DFT results

rev-vdW-DF2 gives subsurface H_i below TiN(100) (1.4 H atoms/nm², most stable site up to 2.15 Å deep) (remark: this method missed its lab check on pure metals; reference state: run without spin, though it may be magnetic) an energy referenced to hydrogen adsorbed on the surface of 1.74 eV.

r2SCAN+rVV10 on rescaled rev-vdW-DF2 geometries gives an interstitial H atom in the subsurface layers of the Si/Ti-terminated TiSi(210) slab (axes b < c < a, the most weakly bound atom of an adsorbed layer of 10.3 H atoms/nm² (10 per cell), with the others left on the surface, most stable site 2.15 to 4.3 Å deep) (remark: the same calculation in rev-vdW-DF2 missed its lab check on pure metals) an energy referenced to hydrogen adsorbed on the surface of 0.15 eV.

RPBE on rescaled rev-vdW-DF2 geometries predicts that subsurface H interstitial in Ru(10-11) (the most weakly bound atom of an adsorbed layer of 10.6 H atoms/nm² (7 per cell), with the others left on the surface, most stable site 2.15 to 4.3 Å deep) (remark: the same calculation in rev-vdW-DF2 missed its lab check on pure metals) has an energy referenced to hydrogen adsorbed on the surface of 0.87 eV.

r2SCAN+rVV10 on rescaled rev-vdW-DF2 geometries gives subsurface interstitial H under the Si/Ti-terminated C54-TiSi2(131) surface (axes a < b < c, the most weakly bound atom of an adsorbed layer of 9.5 H atoms/nm² (7 per cell), with the others left on the surface, most stable site up to 2.15 Å deep) (remark: the same calculation in rev-vdW-DF2 missed its lab check on pure metals) an energy referenced to hydrogen adsorbed on the surface of 0.74 eV.